Calculated properties

crystal; case; theory; ΔZPE (adsorbed reactants → transition state) [eV]; ΔZPE (separated reactants → transition state) [eV]; ΔE_ZPE for reactant adsorption before reaction [eV]; ΔE_ZPE of reaction, separated products minus separated reactants [eV]
Si(111) with chlorine termination; "reaction P(SiH3)3(g) + Cl* → P(SiH3)2* + SiH3Cl(g) (exchange with a surface group; the two bonds swap partners) at a surface Si atom, simulation cell of area 1.15 nm²"; r2SCAN+rVV10; 0.09; 0.09; 0.00; 0.05